Compound, Case, Method, Remark, Core-level Ga 2p binding-energy shift (relative to its element's mean in the defect-free film) [eV]
amorphous Ga-Zn mixed oxide with a molar Ga-to-Zn ratio of 2:1, "Ga atom (neighbours O at 1.83, 1.85, 1.96 and 1.99 Å; nearest metal Zn at 2.68 Å; 2.74 Å from the defect) at an O vacancy (charge +2; the missing O was bonded to 3 Ga; nearest metals Ga at 2.7 Å, Ga at 2.7 Å, Ga at 3.3 Å, Zn at 3.3 Å and Ga at 3.3 Å)", HSE06 ΔSCF on r²SCAN geometries, "not checked against measurements; a learned potential made the glass; without the cell's charged background, about 0.2 eV higher per unit of positive charge", 0.52
amorphous Ga-Zn mixed oxide with a molar Ga-to-Zn ratio of 5:1, "Ga atom (neighbours O at 1.84, 1.84 and 1.94 Å; H at 1.54 Å; nearest metal Ga at 2.96 Å; 1.54 Å from the defect) at an O vacancy holding one H (charge -1; as H on metal; the missing O was bonded to 3 Ga; nearest metals Ga at 1.8 Å, Ga at 1.8 Å, Ga at 1.9 Å, Zn at 3.6 Å and Ga at 3.6 Å)", LAK ΔSCF on r²SCAN geometries, "not checked against measurements; a learned potential made the glass; metals trap two of the electrons; without the cell's charged background, about 0.2 eV higher per unit of positive charge", -0.46